According to r²SCAN+rVV10, Tl3SbS4 [I-43m] has a total magnetic moment per atom of 0.00 μB/atom.
At the r²SCAN+rVV10 level, Cs2S [Fm-3m] shows a formation energy per atom of -1.26 eV/atom. Experimentally, Cs2S (Pnma) has a formation enthalpy of -360 kJ/mol (298 K).
According to r2SCAN, RbIO3 [R3m] has a total magnetic moment per atom of 0.00 μB/atom.
At the HSE06 level, Li2PdH6 [Fm-3m] shows a calculated electronic band gap of 2.96 eV.
At the DD-r²SCANH with spin-orbit coupling level, Cs2PdBr4 [P4/mmm] shows a DD-r²SCANH direct–fundamental gap difference E_g,dir − E_g of 0.04 eV.
At the DFT code (r²SCAN) level, InP incorporating 15% AlP and 10^18.3 magnesium atoms per cm³, grown at 720 °C with anion share 0.75 under a hydrogen pressure of 10^−1 bar and subsequently heat-treated at 550 °C shows a common logarithm of the number of holes per cubic centimeter of 18.18, an acceptor ionisation energy of 0.0417 eV and a supersaturation of the dopant of -0.185 eV.
At the r2SCAN level, ordered K1.5Na0.5MoO4 [C2/c] shows an ε_STH − ε_VBM of 3.44 eV and an energy gain upon hole self-trapping of 1.02 eV.
According to HSE06, InSnF7 [P21] has a calculated E_g^dir of 5.61 eV.
According to r2SCAN, Th3RhIr2Sn3 [P3m1] has a formation energy per atom of -0.83 eV/atom.
At the r2SCAN level, the (112) surface of Mg2Ga [I4/mcm] shows an electron work function of 3.88 eV.
At the the study of a defect (r²SCAN, against HSE06's band edges) level, an interstitial hydrogen atom in α-rhombohedral B shows a defect formation energy (DFE) with E_F at the center of the band gap, under defect-favoring growth conditions of 2.64 eV.
According to r²SCAN+rVV10, LaYTe3 [Pnma] has a volume of 32.0 Å³ per atom.
At the DFT code (r²SCAN) level, germanium–silicon containing 25% silicon and 10^19.4 aluminum atoms/cm³, annealed at 650 °C following growth at 850 °C in a hydrogen ambient of 10^−1.5 bar (remark: in holes, at the solubility limit) shows a log₁₀(doping limit/cm⁻³) of 20.63.
According to r2SCAN, InSe: monolayer InSe with 3 S added and 1 Se removed, structure 364dbe has an energy difference ΔE with respect to the starting configuration of -2.57 eV.
According to a learned potential, which relaxed it where DFT didn't, Ti5Ta2C2N6 [P-1] has a volume of the structure optimised with an ML potential alone of 10.29 Å³ per atom, a MLIP formation energy of the MLIP-relaxed structure of -1.371 eV/atom and an E_hull (ML potential only, no DFT relaxation) of 95 meV atom⁻¹.
According to r2SCAN, LiBeN [P21/c] has a calculated E_g^dir of 2.60 eV.
At the DFT code (PBEsol) level, Si: silicon with 2 Sn added and 3 Si removed, structure fca188 shows an energy difference ΔE with respect to the starting configuration of -0.12 eV.
According to r2SCAN, the (201) surface of NiPtGe [P4/nmm] (no spin) has an electron work function of 4.96 eV.
According to PBE, Rh4B [Pm-3m] has a density of 10.51 g/cm³, a decomposition energy ΔE_d (compound minus competing phases) of 295 meV atom⁻¹, a cohesive energy per atom of 5.70 eV/atom and a density of states at the Fermi energy of 1.90 per eV per atom.
According to r²SCAN+rVV10, AcPt2Pb [Pmma] has a density of 14.16 g/cm³, a decomposition energy ΔE_d (compound minus competing phases) of -13 meV atom⁻¹, a cohesive energy per atom of 5.67 eV/atom and a density of states at the Fermi energy of 0.36 per eV per atom.
At the DFT code (PBEsol) level, SiO2: α-quartz with 2 C, 1 O and 2 H added, structure 761c0d shows an energy difference ΔE with respect to the starting configuration of -7.21 eV.
According to PBE, the (211) surface of PtIn2 [I4/mcm] has an E_surf of 0.66 J m-2.
According to r2SCAN, ScUO4 [P4/mmm] has a formation energy per atom of -3.64 eV/atom.
At the RPBE level, the (112) surface of ThRu2SiC [Cmcm] shows an E_ad of H using RPBE of -0.75 eV, a *CH3 adsorption energy ΔE from RPBE of 0.45 eV and a RPBE ΔΔE_ads (H − CH3) of -1.20 eV.
At the VASP (HSE06 on PBE+U geometries) level, Ca incorporated in a 10-nanometer Ga18In18N36 film shows a defect energy level relative to the valence band maximum of 0.5262 eV, an electron capture barrier ΔE_b of 0.221 eV, a base-10 logarithm of the SRH lifetime τ_SRH of -6.94 s and an IQE at 1000 A/cm² of 44.1 %.
According to r2SCAN, CaHfZrPd2 [I4mm] has a formation energy per atom of -0.60 eV/atom.
At the r2SCAN level, TiP2 [Cmc21] shows a volume of 15.9 Å³ per atom.
According to r2SCAN, Ag2CoO2 [P-3m1] has a formation energy per atom of -0.79 eV/atom.
According to r2SCAN, Ca2P2Se6 [P21/c] has a total magnetic moment per atom of 0.00 μB/atom.
At the r²SCAN+rVV10 level, a (001) slab of BaPtAl [P4/nmm] shows an E_surf of 0.26 J m-2.
At the r2SCAN level, KTh4As5 [R-3m] shows a volume of 29.3 Å³ per atom.
According to r²SCAN+U, SrMnO3 [Pm-3m] has a total magnetic moment per atom of 0.00 μB/atom.